Relaxed structures from a DFT study of a C dangling bond (backed by three Si) near the interface of SiO2 on the polar faces of 4H-SiC

They can include metastable forms and reference structures, such as a clean host or a free molecule. Learned potentials proposed many of the starting structures, and made any amorphous part.

A reaction's end (C91H10O64Si120), relaxed in r2SCAN:
285
Lattice="11.0972 0 0 -0.4268 11.089 0 -0.8096 0.6209 25.9901" pbc="T T T"
C 4.059 4.644 0.498
C 3.172 7.634 0.602
C 7.962 1.055 0.73
C 4.928 1.641 0.65
C 0.97 5.316 0.726
C 6.162 6.872 0.708
C 8.281 9.049 0.703
C 10.845 0.133 0.774
C 1.88 2.395 0.764
C 10.005 3.077 0.79
C 7.033 3.903 0.782
C 9.179 6.068 0.818
C 0.172 8.296 0.816
C 5.302 9.828 0.788
C 2.316 10.573 0.761
Si 3.623 2.909 1.233
Si 2.751 5.864 1.159
Si 6.594 2.187 1.343
Si 5.736 5.14 1.294
Si 7.86 7.335 1.348
Si 4.877 8.094 1.328
Si 1.908 8.825 1.344
Si 7.033 10.336 1.272
Si 1.456 0.676 1.387
Si 0.6 3.595 1.387
Si 8.731 4.331 1.415
Si 9.969 9.526 1.401
Si 4.033 11.052 1.368
Si 9.626 1.388 1.498
Si -0.232 6.581 1.457
C 2.746 5.852 3.122
C 6.591 2.157 3.235
C 3.616 2.906 3.164
C 5.724 5.118 3.197
C 7.875 7.328 3.235
C 4.873 8.079 3.215
C 1.898 8.81 3.233
C 7.031 10.32 3.195
C 4.029 11.043 3.246
C 1.465 0.676 3.265
C 9.596 1.398 3.334
C 0.613 3.617 3.267
C 8.728 4.358 3.282
C -0.232 6.574 3.303
C 9.997 9.532 3.275
Si 5.306 3.393 3.844
Si 2.337 4.134 3.822
Si 4.443 6.348 3.824
Si 6.588 8.578 3.837
Si 6.167 0.436 3.864
Si 3.181 1.187 3.861
Si 0.205 1.903 3.926
Si 8.291 2.637 3.9
Si 10.438 4.846 3.905
Si 7.433 5.602 3.86
Si 1.492 7.076 3.853
Si 9.575 7.812 3.898
Si 3.603 9.312 3.868
Si 0.617 10.035 3.887
Si 8.72 10.762 3.907
C 5.309 3.385 5.747
C 2.339 4.131 5.737
C 4.449 6.348 5.731
C 6.585 8.571 5.739
C 6.165 0.422 5.758
C 3.18 1.178 5.764
C 0.196 1.902 5.801
C 8.291 2.635 5.78
C 10.438 4.853 5.781
C 7.437 5.602 5.752
C 1.488 7.078 5.751
C 9.58 7.813 5.779
C 3.603 9.308 5.763
C 0.618 10.035 5.78
C 8.719 10.761 5.787
Si 1.477 0.674 6.41
Si 9.574 1.401 6.396
Si 6.58 2.142 6.386
Si 3.609 2.898 6.392
Si 0.636 3.633 6.39
Si 8.721 4.365 6.382
Si 5.724 5.116 6.367
Si 2.758 5.849 6.387
Si -0.221 6.583 6.38
Si 7.859 7.333 6.371
Si 4.88 8.071 6.376
Si 1.903 8.802 6.396
Si 10.006 9.537 6.407
Si 7.01 10.283 6.402
Si 4.032 11.031 6.396
C 7.857 7.337 8.247
C 1.475 0.675 8.3
C 9.573 1.396 8.268
C 6.576 2.131 8.269
C 3.609 2.89 8.292
C 0.64 3.632 8.268
C 8.725 4.362 8.259
C 5.722 5.116 8.251
C 2.755 5.846 8.287
C -0.217 6.586 8.256
C 4.882 8.068 8.272
C 1.902 8.801 8.287
C 10.007 9.54 8.291
C 7.009 10.284 8.294
C 4.03 11.025 8.293
Si 6.987 3.862 8.849
Si 9.157 6.118 8.839
Si 7.869 0.922 8.926
Si 4.877 1.656 8.948
Si 1.905 2.405 8.935
Si 10.034 3.111 8.863
Si 4.029 4.613 8.927
Si 1.048 5.351 8.921
Si 6.159 6.835 8.899
Si 3.184 7.57 8.925
Si 0.193 8.305 8.912
Si 8.292 9.05 8.914
Si 5.304 9.788 8.931
Si 2.327 10.527 8.925
Si -0.669 11.271 8.92
C 10.045 3.098 10.724
C 6.979 3.851 10.701
C 9.157 6.121 10.688
C 7.873 0.925 10.838
C 1.902 2.412 10.841
C 4.033 4.612 10.835
C 1.046 5.345 10.831
C 6.161 6.832 10.797
C 3.188 7.57 10.832
C 0.188 8.298 10.803
C 8.291 9.047 10.809
C 5.304 9.786 10.836
C 2.321 10.526 10.813
C -0.673 11.277 10.812
C 4.875 1.653 10.878
Si 8.726 4.357 11.12
Si 1.467 0.677 11.423
Si 5.766 5.095 11.405
Si -0.263 6.563 11.412
Si 7.876 7.301 11.404
Si 1.891 8.801 11.433
Si 10.008 9.545 11.412
Si 9.581 1.427 11.468
Si 6.6 2.166 11.465
Si 3.596 2.903 11.513
Si 0.598 3.624 11.47
Si 2.759 5.846 11.468
Si 4.896 8.062 11.477
Si 7.016 10.281 11.454
Si 4.016 11 11.491
C 8.732 4.338 12.844
C 1.471 0.677 13.281
C 5.809 5.08 13.287
C -0.291 6.534 13.314
C 7.895 7.271 13.3
C 1.873 8.796 13.307
C 10.01 9.559 13.282
C 7.016 10.278 13.343
C 9.578 1.452 13.449
C 6.613 2.175 13.4
C 0.559 3.626 13.424
C 2.777 5.859 13.375
C 4.913 8.054 13.421
C 4.013 10.98 13.412
C 3.577 2.92 13.476
Si 7.63 5.438 13.819
Si 8.349 2.879 13.903
Si 10.189 4.793 13.871
Si 4.547 6.298 13.941
Si 1.415 7.073 13.914
Si 9.591 7.814 13.865
Si 0.612 10.044 13.901
Si 6.163 0.424 13.976
Si 3.158 1.146 13.977
Si 0.22 1.874 14.01
Si 5.341 3.411 13.98
Si 6.656 8.525 13.981
Si 3.551 9.215 14.048
Si 8.723 10.776 13.951
Si 2.241 4.194 14.056
C 8.713 4.407 15.17
H 1.254 7.148 15.36
O 9.534 7.944 15.496
O 0.665 10.21 15.548
O 6.051 0.412 15.591
O 2.952 1.026 15.61
O 5.502 3.621 15.613
O 4.781 6.161 15.571
O 6.982 8.559 15.615
O 8.728 10.515 15.585
O 0.424 1.659 15.671
O 1.985 4.476 15.672
O 3.322 8.936 15.665
Si 1.526 0.543 16.236
Si 8.481 9.002 16.151
H 8.693 4.447 16.256
Si 5.175 4.91 16.539
H 10.389 1.728 17.108
Si 2.385 5.123 17.112
O 2.427 6.74 17.112
Si 3.077 8.232 17.123
Si 6.215 0.722 17.152
O 7.439 1.759 17.32
O 3.868 4.563 17.425
O 4.876 1.426 17.745
O 6.265 5.276 17.67
O 8.752 8.935 17.718
O 4.544 8.149 17.787
O 1.213 11.496 17.836
O 6.08 10.38 17.871
O 10.002 1.492 17.963
O 2.097 9.1 18.078
O 1.482 4.559 18.33
Si 8.594 2.116 18.395
O 8.707 3.737 18.528
Si 5.573 9.043 18.64
O 8.934 6.437 18.697
Si 8.39 7.948 18.944
Si 1.469 10.316 18.945
Si 4.542 2.193 19.138
O 6.778 8.049 19.06
O 2.974 2.561 19.249
Si 5.869 5.022 19.264
O 5.467 3.466 19.407
Si 8.688 5.038 19.496
Si 1.866 3.66 19.64
O 0.054 9.998 19.647
H 4.822 5.918 19.743
O 8.143 1.408 19.782
O 4.816 9.537 19.967
O 7.214 5.202 20.149
O 0.508 2.958 20.18
O 2.482 10.667 20.18
O 4.959 1.148 20.291
O 9.085 8.518 20.274
O 9.779 4.817 20.66
Si 4.038 10.754 20.668
Si -1 9.649 20.819
O 2.444 4.584 20.868
Si 8.652 1.114 21.283
Si -0.526 3.55 21.296
O 9.225 10.922 21.31
O 9.527 2.409 21.733
O 1.031 6.618 21.693
H 6.457 8.973 21.732
H 7.192 8.89 21.775
O -0.205 8.993 22.076
O 7.329 0.906 22.218
Si 1.652 5.188 22.154
O 4.492 10.652 22.219
O 0.418 4.155 22.489
Si 0.237 7.585 22.725
Si 5.599 11.498 23.069
O 9.997 6.779 23.202
O 2.541 5.452 23.482
O 5.199 1.548 23.835
O 1.312 7.847 23.909
O 8.86 4.453 24.052
O 4.166 3.709 24.247
O 9.833 2.105 24.345
O 5.066 6.024 24.305
O 6.736 8.242 24.328
O 4.008 8.269 24.281
O 2.354 10.13 24.325
O 8.633 10.525 24.3
O 6.104 10.616 24.312
O 2.604 1.612 24.373
O -0.023 11.223 24.366
Si 9.588 5.877 24.471
Si 3.686 5.179 24.599
Si 2.483 8.571 24.734
Si 4.075 2.21 24.757
Si 5.354 7.533 24.833
Si 7.32 9.703 24.841
Si 10.037 0.604 24.904
H -0.462 9.43 24.863
Si 1.496 11.342 24.914
Si 8.808 3.159 25.044
O 7.474 2.14 25.317
O -0.097 5.67 25.293
O 8.448 6.609 25.362
O -0.777 8.674 25.378
H 0.985 3.029 25.659
H 6.269 4.518 25.677
H 4.463 10.461 25.686

A reaction's end (C91H10O64Si120), relaxed in r2SCAN:
285
Lattice="11.0972 0 0 -0.4268 11.089 0 -0.8096 0.6209 25.9901" pbc="T T T"
C 4.058 4.63 0.509
C 4.932 1.632 0.645
C 3.17 7.621 0.628
C 7.962 1.039 0.734
C 0.973 5.299 0.725
C 6.16 6.863 0.682
C 8.279 9.032 0.706
C 10.853 0.111 0.762
C 1.887 2.379 0.757
C 10.014 3.05 0.781
C 7.035 3.886 0.776
C 9.184 6.065 0.812
C 0.183 8.288 0.801
C 5.305 9.815 0.78
C 2.318 10.556 0.756
Si 3.626 2.897 1.233
Si 2.755 5.85 1.17
Si 6.596 2.173 1.344
Si 5.741 5.133 1.283
Si 7.85 7.32 1.341
Si 4.883 8.079 1.323
Si 1.897 8.814 1.341
Si 7.034 10.32 1.27
Si 1.461 0.659 1.376
Si 0.607 3.577 1.38
Si 8.738 4.316 1.388
Si -0.225 6.583 1.431
Si 9.984 9.499 1.377
Si 4.035 11.039 1.358
Si 9.634 1.364 1.491
C 2.751 5.841 3.125
C 6.595 2.149 3.233
C 3.621 2.896 3.162
C 5.73 5.111 3.189
C 7.877 7.317 3.228
C 4.88 8.07 3.211
C 1.906 8.803 3.23
C 7.034 10.311 3.191
C 4.035 11.034 3.239
C 1.47 0.666 3.258
C 9.603 1.386 3.327
C 0.62 3.607 3.26
C 8.737 4.354 3.261
C -0.22 6.57 3.286
C 10.002 9.52 3.258
Si 5.311 3.387 3.838
Si 2.342 4.124 3.819
Si 7.438 5.593 3.85
Si 4.451 6.339 3.819
Si 1.498 7.07 3.849
Si 6.592 8.568 3.832
Si 6.171 0.427 3.858
Si 3.186 1.177 3.854
Si 0.211 1.894 3.917
Si 8.299 2.631 3.887
Si 10.446 4.842 3.889
Si 9.582 7.802 3.884
Si 3.608 9.304 3.861
Si 0.62 10.024 3.878
Si 8.727 10.749 3.896
C 5.314 3.38 5.741
C 2.344 4.124 5.733
C 7.443 5.595 5.744
C 4.455 6.342 5.726
C 1.494 7.072 5.747
C 6.591 8.564 5.734
C 6.17 0.416 5.753
C 3.185 1.171 5.759
C 0.202 1.896 5.793
C 8.298 2.631 5.769
C 10.444 4.848 5.769
C 9.585 7.806 5.769
C 3.609 9.303 5.758
C 0.623 10.029 5.774
C 8.725 10.754 5.778
Si 1.482 0.668 6.403
Si 9.58 1.395 6.386
Si 6.586 2.137 6.377
Si 3.614 2.892 6.385
Si 0.641 3.628 6.381
Si 8.728 4.361 6.372
Si 5.73 5.111 6.359
Si 2.764 5.843 6.381
Si -0.216 6.578 6.371
Si 7.865 7.327 6.362
Si 4.886 8.066 6.37
Si 1.909 8.797 6.389
Si 10.011 9.531 6.398
Si 7.016 10.277 6.394
Si 4.038 11.025 6.389
C 5.727 5.113 8.245
C -0.212 6.583 8.249
C 7.863 7.334 8.24
C 1.48 0.672 8.294
C 9.578 1.393 8.26
C 6.582 2.128 8.261
C 3.614 2.887 8.286
C 0.645 3.63 8.261
C 8.732 4.359 8.251
C 2.76 5.843 8.281
C 4.887 8.065 8.267
C 1.908 8.798 8.281
C 10.012 9.537 8.284
C 7.015 10.281 8.288
C 4.035 11.022 8.288
Si 6.993 3.86 8.841
Si 9.163 6.116 8.832
Si 7.875 0.919 8.917
Si 4.883 1.653 8.94
Si 1.91 2.403 8.927
Si 10.04 3.109 8.854
Si 4.034 4.61 8.92
Si 1.053 5.348 8.914
Si 6.165 6.833 8.891
Si 3.189 7.568 8.919
Si 0.198 8.303 8.905
Si 8.297 9.047 8.907
Si 5.309 9.786 8.924
Si 2.332 10.524 8.918
Si -0.663 11.268 8.911
C 10.051 3.098 10.717
C 6.985 3.851 10.693
C 9.162 6.122 10.682
C 7.878 0.924 10.83
C 1.907 2.412 10.835
C 4.038 4.612 10.829
C 1.051 5.346 10.826
C 6.166 6.832 10.791
C 3.192 7.57 10.827
C 0.193 8.298 10.798
C 8.296 9.047 10.804
C 5.309 9.786 10.83
C 2.327 10.527 10.809
C -0.668 11.277 10.805
C 4.88 1.653 10.871
Si 8.732 4.357 11.112
Si 1.472 0.678 11.417
Si 5.771 5.095 11.396
Si -0.258 6.564 11.406
Si 7.881 7.302 11.398
Si 1.896 8.802 11.427
Si 10.013 9.545 11.405
Si 7.02 10.282 11.447
Si 9.587 1.428 11.458
Si 6.606 2.166 11.455
Si 3.6 2.903 11.504
Si 0.604 3.624 11.463
Si 2.764 5.846 11.461
Si 4.901 8.063 11.47
Si 4.021 11.001 11.484
C 8.738 4.342 12.837
C 1.475 0.68 13.276
C 5.814 5.083 13.278
C -0.286 6.537 13.311
C 7.899 7.274 13.298
C 1.877 8.799 13.304
C 10.015 9.562 13.277
C 7.02 10.283 13.338
C 9.583 1.456 13.439
C 6.619 2.178 13.389
C 0.564 3.629 13.419
C 2.782 5.861 13.37
C 4.918 8.057 13.416
C 4.019 10.983 13.409
C 3.582 2.922 13.469
Si 7.635 5.441 13.812
Si 8.354 2.882 13.893
Si 10.194 4.796 13.865
Si 4.553 6.301 13.931
Si 1.42 7.076 13.908
Si 9.595 7.819 13.862
Si 0.617 10.048 13.898
Si 8.728 10.782 13.94
Si 6.168 0.431 13.971
Si 3.162 1.15 13.972
Si 0.224 1.877 14.003
Si 5.347 3.413 13.966
Si 6.66 8.53 13.976
Si 3.555 9.219 14.04
Si 2.246 4.197 14.052
C 8.717 4.409 15.163
H 1.26 7.15 15.356
O 9.536 7.954 15.496
O 0.669 10.217 15.547
O 6.056 0.441 15.59
O 2.956 1.031 15.605
O 5.511 3.619 15.6
O 4.79 6.164 15.563
O 6.985 8.573 15.613
O 8.733 10.53 15.575
O 0.427 1.665 15.666
O 1.994 4.481 15.671
O 3.326 8.948 15.661
Si 8.485 9.019 16.142
Si 1.529 0.551 16.233
H 8.697 4.449 16.249
Si 5.187 4.909 16.522
Si 6.21 0.766 17.149
H 10.386 1.777 17.096
Si 2.403 5.131 17.107
O 2.45 6.748 17.105
Si 3.074 8.248 17.117
O 7.436 1.8 17.326
O 3.884 4.561 17.416
O 6.282 5.277 17.648
O 4.868 1.468 17.745
O 8.751 8.976 17.712
O 4.537 8.191 17.796
O 1.222 11.51 17.835
O 6.066 10.426 17.88
O 10.006 1.563 17.96
O 2.082 9.105 18.07
O 1.504 4.588 18.337
Si 8.591 2.169 18.397
O 8.688 3.791 18.545
Si 5.575 9.08 18.634
O 8.942 6.496 18.712
Si 8.391 8.005 18.946
Si 1.473 10.327 18.944
Si 4.55 2.223 19.148
O 6.775 8.082 19.057
Si 5.861 5.043 19.237
O 2.989 2.609 19.299
O 5.5 3.481 19.416
Si 8.68 5.097 19.503
Si 1.879 3.716 19.667
H 4.791 5.927 19.676
O 0.061 10.022 19.656
O 8.153 1.455 19.784
O 4.863 9.549 20.004
O 7.194 5.279 20.144
O 0.513 3.023 20.2
O 2.509 10.667 20.167
O 4.973 1.164 20.287
O 9.037 8.605 20.286
O 9.771 4.886 20.667
Si 4.056 10.774 20.679
Si 10.09 9.705 20.828
O 2.436 4.662 20.887
Si 8.666 1.178 21.287
Si -0.525 3.624 21.306
O 9.256 11.002 21.318
H 5.325 8.09 21.4
H 6.185 6.849 21.622
O 9.515 2.491 21.733
O 1.054 6.715 21.754
O 5.392 7.293 21.938
O -0.235 9.035 22.083
O 7.348 0.937 22.216
Si 1.659 5.268 22.184
O 4.521 10.671 22.227
O 0.408 4.241 22.5
Si 0.193 7.645 22.764
Si 5.624 11.526 23.078
O 9.965 6.797 23.201
O 2.528 5.53 23.521
O 5.22 1.574 23.837
O 8.839 4.458 24.094
O 1.133 7.921 24.057
O 4.077 3.694 24.215
O 9.775 2.034 24.317
O 3.93 8.169 24.273
O 6.71 8.245 24.305
O 2.391 10.109 24.335
O 8.708 10.383 24.333
O 6.159 10.646 24.307
O 0.001 11.23 24.332
O 2.62 1.572 24.364
O 5.094 5.955 24.358
Si 9.599 5.874 24.472
Si 3.675 5.174 24.615
Si 4.068 2.203 24.752
Si 5.331 7.504 24.779
Si 2.442 8.553 24.77
Si 7.322 9.674 24.846
Si 1.5 11.309 24.905
Si 9.637 11.627 24.889
Si 8.803 3.122 25.044
O 7.452 2.137 25.323
O -0.084 5.659 25.283
O 8.56 6.757 25.355
H 0.997 3.011 25.652
H 6.259 4.496 25.672
H -0.646 8.863 25.696
H 4.464 10.447 25.677

A reaction's end (C91H10O64Si120), relaxed in r2SCAN:
285
Lattice="11.0972 0 0 -0.4268 11.089 0 -0.8096 0.6209 25.9901" pbc="T T T"
C 4.064 4.65 0.493
C 4.934 1.647 0.644
C 3.178 7.639 0.597
C 7.967 1.061 0.724
C 0.974 5.322 0.722
C 6.172 6.88 0.695
C 8.287 9.054 0.695
C 10.85 0.139 0.769
C 1.886 2.401 0.759
C 10.01 3.083 0.786
C 7.039 3.909 0.776
C 9.184 6.074 0.814
C 0.177 8.302 0.81
C 5.307 9.834 0.782
C 2.321 10.579 0.756
Si 3.628 2.915 1.228
Si 2.756 5.87 1.154
Si 6.6 2.192 1.338
Si 5.743 5.148 1.285
Si 7.866 7.341 1.343
Si 4.884 8.099 1.319
Si 1.913 8.83 1.338
Si 7.039 10.341 1.266
Si 1.462 0.681 1.382
Si 0.606 3.601 1.382
Si 8.737 4.337 1.41
Si 9.975 9.532 1.395
Si 4.038 11.059 1.362
Si 9.632 1.393 1.493
Si -0.227 6.587 1.452
C 2.751 5.857 3.117
C 6.596 2.162 3.229
C 3.621 2.912 3.158
C 5.729 5.125 3.189
C 7.88 7.334 3.23
C 4.878 8.084 3.208
C 1.903 8.816 3.227
C 7.036 10.326 3.188
C 4.035 11.048 3.24
C 1.47 0.682 3.26
C 9.601 1.404 3.329
C 0.618 3.623 3.262
C 8.733 4.364 3.277
C -0.227 6.58 3.298
C 10.002 9.538 3.27
Si 5.311 3.4 3.837
Si 2.342 4.139 3.817
Si 4.449 6.353 3.817
Si 1.497 7.081 3.848
Si 6.593 8.583 3.831
Si 6.172 0.441 3.858
Si 3.186 1.192 3.856
Si 0.21 1.909 3.921
Si 8.296 2.643 3.895
Si 10.443 4.851 3.9
Si 7.438 5.608 3.854
Si 9.58 7.818 3.893
Si 3.609 9.318 3.862
Si 0.621 10.04 3.881
Si 8.725 10.768 3.901
C 5.314 3.391 5.741
C 2.343 4.136 5.732
C 7.441 5.607 5.747
C 4.454 6.353 5.725
C 1.493 7.083 5.746
C 6.59 8.576 5.734
C 6.17 0.427 5.752
C 3.184 1.183 5.759
C 0.2 1.907 5.796
C 8.296 2.64 5.775
C 10.443 4.858 5.776
C 9.584 7.818 5.774
C 3.607 9.313 5.757
C 0.623 10.04 5.775
C 8.723 10.767 5.781
Si 1.482 0.679 6.405
Si 9.579 1.406 6.391
Si 6.585 2.147 6.38
Si 3.613 2.903 6.386
Si 0.641 3.638 6.385
Si 8.726 4.37 6.377
Si 5.729 5.121 6.361
Si 2.763 5.854 6.382
Si -0.216 6.588 6.375
Si 7.864 7.338 6.366
Si 4.885 8.076 6.37
Si 1.908 8.807 6.391
Si 10.011 9.542 6.402
Si 7.014 10.288 6.397
Si 4.037 11.036 6.39
C 5.726 5.12 8.246
C 7.862 7.342 8.242
C 1.479 0.679 8.295
C 9.577 1.401 8.263
C 6.58 2.136 8.264
C 3.613 2.895 8.287
C 0.644 3.637 8.263
C 8.73 4.367 8.254
C 2.759 5.851 8.281
C -0.213 6.591 8.252
C 4.886 8.073 8.267
C 1.907 8.806 8.282
C 10.011 9.545 8.286
C 7.014 10.289 8.289
C 4.034 11.029 8.288
Si 6.991 3.867 8.844
Si 9.162 6.123 8.834
Si 7.873 0.926 8.921
Si 4.882 1.66 8.943
Si 1.91 2.41 8.93
Si 10.039 3.116 8.858
Si 4.033 4.617 8.922
Si 1.053 5.355 8.916
Si 6.163 6.84 8.894
Si 3.188 7.574 8.921
Si 0.197 8.31 8.908
Si 8.296 9.055 8.909
Si 5.308 9.792 8.926
Si 2.331 10.531 8.92
Si -0.664 11.275 8.915
C 10.049 3.102 10.72
C 6.983 3.855 10.696
C 9.161 6.126 10.684
C 7.877 0.928 10.833
C 1.906 2.416 10.836
C 4.037 4.616 10.83
C 1.05 5.349 10.826
C 6.165 6.836 10.792
C 3.192 7.574 10.827
C 0.192 8.302 10.799
C 8.295 9.052 10.804
C 5.308 9.79 10.832
C 2.325 10.53 10.809
C -0.669 11.281 10.807
C 4.879 1.657 10.873
Si 8.73 4.361 11.115
Si 1.471 0.681 11.419
Si 5.769 5.099 11.4
Si -0.259 6.567 11.408
Si 7.88 7.305 11.4
Si 1.895 8.805 11.428
Si 10.012 9.549 11.408
Si 9.585 1.431 11.464
Si 6.604 2.17 11.46
Si 3.599 2.907 11.507
Si 0.602 3.628 11.465
Si 2.763 5.85 11.464
Si 4.9 8.066 11.473
Si 7.02 10.285 11.45
Si 4.02 11.004 11.487
C 8.736 4.342 12.84
C 1.474 0.681 13.277
C 5.813 5.083 13.281
C -0.287 6.537 13.31
C 7.898 7.275 13.297
C 1.876 8.8 13.303
C 10.014 9.562 13.278
C 7.02 10.282 13.339
C 9.581 1.455 13.445
C 6.617 2.179 13.394
C 0.562 3.629 13.419
C 2.78 5.863 13.37
C 4.917 8.058 13.417
C 4.016 10.983 13.409
C 3.58 2.923 13.47
Si 7.633 5.442 13.814
Si 8.353 2.882 13.898
Si 10.193 4.797 13.867
Si 4.551 6.301 13.935
Si 1.418 7.077 13.909
Si 9.594 7.818 13.862
Si 0.616 10.048 13.897
Si 8.727 10.779 13.948
Si 6.167 0.428 13.972
Si 3.161 1.15 13.974
Si 0.223 1.877 14.006
Si 5.345 3.414 13.972
Si 6.66 8.529 13.978
Si 3.554 9.218 14.044
Si 2.244 4.197 14.051
C 8.716 4.411 15.165
H 1.257 7.152 15.356
O 9.537 7.947 15.494
O 0.668 10.213 15.544
O 6.054 0.422 15.587
O 2.954 1.029 15.607
O 5.505 3.62 15.605
O 4.785 6.162 15.566
O 6.986 8.563 15.612
O 8.731 10.518 15.582
O 0.427 1.662 15.668
O 1.987 4.478 15.667
O 3.324 8.939 15.661
Si 1.528 0.546 16.235
Si 8.485 9.005 16.151
H 8.696 4.451 16.252
Si 5.178 4.909 16.531
Si 6.218 0.727 17.15
H 10.388 1.737 17.1
Si 2.39 5.124 17.107
O 2.433 6.74 17.106
Si 3.075 8.235 17.119
O 7.437 1.77 17.321
O 3.872 4.562 17.417
O 4.874 1.42 17.749
O 6.272 5.271 17.659
O 8.755 8.939 17.718
O 4.539 8.161 17.789
O 1.213 11.495 17.835
O 6.087 10.384 17.862
O 10.002 1.503 17.956
O 2.087 9.097 18.07
O 1.486 4.563 18.326
Si 8.595 2.127 18.392
O 8.71 3.748 18.529
Si 5.577 9.05 18.636
O 8.939 6.45 18.709
Si 8.387 7.96 18.949
Si 1.466 10.312 18.943
Si 4.54 2.193 19.138
O 6.775 8.05 19.052
O 2.972 2.565 19.247
Si 5.867 5.019 19.25
O 5.473 3.462 19.399
Si 8.687 5.048 19.499
Si 1.866 3.665 19.638
O 0.051 9.994 19.645
H 4.811 5.909 19.714
O 8.149 1.417 19.779
O 4.84 9.551 19.971
O 7.207 5.207 20.143
O 0.505 2.969 20.178
O 2.487 10.655 20.175
O 4.949 1.155 20.299
O 9.053 8.544 20.287
O 9.775 4.828 20.666
Si 4.041 10.754 20.67
Si 10.091 9.657 20.822
O 2.446 4.59 20.865
Si 8.656 1.124 21.281
Si -0.527 3.562 21.298
O 9.239 10.941 21.314
O 9.522 2.424 21.735
O 1.034 6.626 21.689
H 5.444 7.694 21.71
H 5.867 7.095 21.82
O -0.207 8.998 22.073
O 7.331 0.897 22.208
Si 1.657 5.196 22.151
O 4.496 10.648 22.221
O 0.421 4.165 22.488
Si 0.239 7.591 22.721
Si 5.599 11.502 23.066
O 9.999 6.784 23.197
O 2.547 5.463 23.477
O 5.202 1.558 23.824
O 1.313 7.854 23.905
O 8.861 4.46 24.049
O 4.167 3.716 24.241
O 9.84 2.114 24.342
O 5.076 6.027 24.306
O 4.01 8.271 24.273
O 6.74 8.26 24.296
O 2.359 10.135 24.32
O 8.638 10.536 24.293
O 6.11 10.631 24.314
O 2.609 1.617 24.367
O -0.018 11.229 24.36
Si 9.589 5.885 24.467
Si 3.691 5.187 24.595
Si 2.487 8.576 24.729
Si 4.079 2.217 24.75
Si 5.363 7.542 24.815
Si 7.326 9.712 24.833
Si 10.044 0.612 24.899
H -0.456 9.435 24.857
Si 1.502 11.347 24.909
Si 8.813 3.166 25.04
O 7.479 2.146 25.311
O -0.096 5.677 25.288
O 8.448 6.62 25.356
O -0.775 8.681 25.373
H 0.99 3.035 25.654
H 6.276 4.523 25.672
H 4.467 10.468 25.68
